First-principles data

evGW0@r2SCAN predicts that cubic Rb2NaNF6 (Fm-3m) has a computed Eg (direct) of 6.177 eV.

HSE gives SrNa2SiTe4 (I222) (on the lattice of SrAg2SiTe4) a computed Eg (direct) of 1.622 eV.

evGW0@PBEsol gives hexagonal Bi2Si3O9 (P63/m) a computed Eg (direct) of 5.657 eV.

HSE06+SOC gives cubic cesium scandium fluoride (Cs3ScF6) (Fm-3m) a computed Eg (direct) of 8.427 eV.